DFT results

| Formula | Space group | Case | Theory | Result |
|---|---|---|---|---|
| fcc elemental iron | - | Al_Fe, sublattice concentration 1/27 | DFT-r2SCAN | density of electronic states g(E) within roughly 0.4 eV on either side of the Fermi level 0.814 states/eV per atom; degree of spin polarisation around EF -68.39 %; total spin magnetic moment of the cell 72.59 μB; largest single-site spin moment (m_max) 2.923 μB |
| TiW₂Al₅ | P4/mmm | V_Ti[0], 32-site supercell, all Δμ = 0 relative to the elemental phases | r²SCAN+SOC | E_f 1.46 eV |